Simulation summary

* S on Si's site near the interface of HfO2/SiO2 on Si0.75Ge0.25(001) strained to Si, 2.5 Å into the Si0.75Ge0.25 from interface 1, the upper (001) face of Si0.75Ge0.25 against SiO2: DFT (r2SCAN) (remark: one site in one model; includes a wider rearrangement of the stack; the same calculation in HSE06 missed its lab check) transition level above valence band of Si0.75Ge0.25 (+1/0) 0.45 eV
* a Ge vacancy near the interface of SiO2 on Si0.75Ge0.25(110) strained to Si, 4.6 Å into the Si0.75Ge0.25 from interface 2, at a site bonded to 4 Si: HISS (remark: one site in one model; the defect moves or rebonds away from this site; the same calculation in HSE06 missed its lab check) transition level above valence band of Si0.75Ge0.25 (+1/-2) 0.66 eV
* C on Si's site with added H near the interface of pseudomorphic Si0.75Ge0.25 on Si(001), Si side of interface 1, d = 3.4 Å: hybrid DFT (HSE06) (remark: one site in one model; one charge is only metastable; this method missed its lab check) transition level above valence band of Si0.75Ge0.25 (+1/0) -0.04 eV